Crystal & System & Functional & Remark & Result \\
\hline
OH-covered a-SiO2 with 4.1 OH nm⁻² & reaction O-H* + Si2H6 → O-SiH3* + SiH4 (first ligand exchange), 1.45 nm² cell & RPBE//r2SCAN+rVV10 & not checked against measurements; one patch of a glass that a learned potential made & reactant adsorption energy (negative if bound) 0.21 eV; E(separated products) − E(separated reactants) -0.66 eV; ΔE_rxn from the separated reactants to the adsorbed products, prior to desorption -0.56 eV; E_des (product) -0.11 eV \\
hydrogen-covered silicon (001)-2×1 surface with a single subsurface carbon atom immediately under the reacting site & reaction Ge2H6(g) + H* → GeH3* + GeH4(g) (exchange with a surface group; the molecule's Ge atom gives one of its own H atoms to the leaving group, and takes the surface's) at a surface Si atom, 2.36 nm² cell & transition-state theory on ωB97M-V//r2SCAN+rVV10 with a CCSD(T) cluster correction & not checked against measurements & log10 of the rate in s⁻¹ per unoccupied site for gas-phase reactant at 1 Torr crossing the barrier at 400 °C -7.0; log10 of the rate in s⁻¹ per unoccupied site for gas-phase reactant at 1 Torr crossing the barrier at 600 °C -4.6; log10 of the rate in s⁻¹ per unoccupied site for gas-phase reactant at 1 Torr crossing the barrier at 800 °C -3.1; log10 of the rate in s⁻¹ per unoccupied site for gas-phase reactant at 1 Torr crossing the barrier at 1000 °C -2.0; log10 k_ads→TS (k in s⁻¹) at 400 °C 0.7; log10 k_ads→TS (k in s⁻¹) at 600 °C 3.7 \\
isolated neutral Y–Bi atom pair & lowest electronic state found & scalar-relativistic r2SCAN & - & excitation energy from the lowest to the next electron configuration found at 0.35 Å 0.87 eV; excitation energy from the lowest to the next electron configuration found at 0.4 Å 0.01 eV; excitation energy from the lowest to the next electron configuration found at 0.45 Å 0.32 eV; excitation energy from the lowest to the next electron configuration found at 0.5 Å 0.42 eV; excitation energy from the lowest to the next electron configuration found at 0.6 Å 0.18 eV; excitation energy from the lowest to the next electron configuration found at 0.7 Å 0.86 eV \\
am-InGaZnO4 with a surface OH concentration of 6.9 per nm² & surface O atom (bonded to Ga, and to Mo of the adsorbate; 0.5 Å below the adsorbate-free surface's top heavy atom; one of 2 alike) beside the adsorbed product of the step O-H* + O-MoO2Cl* → (O)2MoO2* + HCl (earlier: MoO2Cl2 binds at O-H and loses Cl as HCl), coverage 0.86 per nm² & r2SCAN ΔSCF on r2SCAN+rVV10 geometries & its lab check passed, but had no case like this; one small patch, and a learned potential made the glass; the surface is metastable, as it has a lower form; the product may have lower forms & BE(O 1s) relative to E_vac of the surface prior to adsorption (single-line experimental calibration) 535.80 eV; ΔEB(O 1s) relative to the substrate line 1.25 eV; ΔBE_initial(O 1s) vs. substrate peak 0.86 eV; O 1s final-state shift vs. the substrate line 0.39 eV \\
elementary step H2* + I* → HI* + H* on TaSi2(10-12) with Si termination & - & harmonic transition-state theory on rev-vdW-DF2 & this method missed its lab check on barriers; the surface itself rearranges & log10(kf/s⁻¹) at 200 °C, per site at unit coverages -3.8; log10(kf/s⁻¹) at 300 °C, per site at unit coverages -1.5; log10(kf/s⁻¹) at 400 °C, per site at unit coverages 0.2 \\
Al_4 adsorbed on pristine β-Mo2N(001) & lowest form found, unreacted with the surface & RPBE & the same calculation in r2SCAN+rVV10 missed its lab check & Eb = [n E_adatom/slab − E_cluster/slab − (n − 1) E_slab]/n 0.21 eV; E_(N−1) + E1 − EN (adsorbed clusters and isolated adatom) 0.27 eV; ΔE per atom relative to bulk metal -0.27 eV; cluster binding energy per atom with respect to atoms in vacuum (> 0 if bound) 3.43 eV; energy to split into supported clusters of 2 and 2 atoms 0.62 eV \\
gaseous CuH(vtms) & name: hydrido(vinyltrimethylsilane)copper & ωB97M-V//ωB97X-D3(BJ) & - & Cu 3d contribution to the orbital from which the electron is removed in vertical ionisation 37 %; H 1s contribution to the orbital from which the electron is removed in vertical ionisation 31 %; Cu 4s contribution to the orbital from which the electron is removed in vertical ionisation 27 %; rms radius of the hole orbital for vertical ionization 1.4 Å \\
gas-phase reaction Y(iPr-fmd)3 + NH3 → Y(NH2)(iPr-fmd)2 + HiPr-fmd & iPr-fmd: N,N'-diisopropylformamidinato & ωB97M(2)//PBE0-D3(BJ) & not checked against measurements; the saddle lies below the separated products; the barrier from the reactants' complex may be much higher & enthalpy of activation, ΔH‡, at T = 298 K for a single step, with separated reactants as the zero of enthalpy 9.1 kJ mol⁻¹ \\
Cl/Ge(110) & reaction SiH4(g) + Cl* → H* + SiH3Cl(g) (exchange with a surface group; the two bonds swap partners) at a surface Ge atom, 1.36 nm² cell & ωB97M-V//r2SCAN+rVV10 with a CCSD(T) cluster correction & not checked against measurements; includes the strain of a crowded layer & surface reaction barrier from the adsorbed reactant, E_act 2.07 eV; transition state energy with respect to the isolated reactants 1.87 eV; reverse barrier from the adsorbed products 2.81 eV; effective energy barrier including the desorption step (largest climb from any state to any later state) 2.07 eV \\
amorphous In-Ga-Zn oxide (In:Ga:Zn = 5:1:6) & Zn atom (bonded to 4 O at 1.95 to 1.99 Å), defect-free, quenched sample 4 & LAK on r2SCAN geometries & such values missed their lab check; a learned potential made the glass; the sign means little, as η is near 1 & ⁶⁷Zn quadrupolar coupling constant C_Q 13.6 MHz \\
aqueous cleavage of the Ge-O bond of Ge(OH)3-OSiH3 (a cluster model of SiGe's oxide) by acetic acid & 3 further explicit waters, etchant at 1 mol/L, associative path & ωB97M-V/C-PCM//B3LYP-D4 & this method missed its lab check & Gibbs free energy barrier at 25 °C (largest rise from the reactants or any preceding minimum) 73.7 kJ mol⁻¹; log10 of the per-bond transition state theory rate in s⁻¹ at 25 °C in 1 M etchant -0.1 \\
CH3C(CH2)C(CH3)CH3 adsorbed at the Ru/Si-terminated (110) face of CsCl-type RuSi & - & r2SCAN+rVV10//rev-vdW-DF2 & the same calculation in rev-vdW-DF2 missed its lab check & formation energy referenced to gas-phase CH4 and H2 4.66 eV \\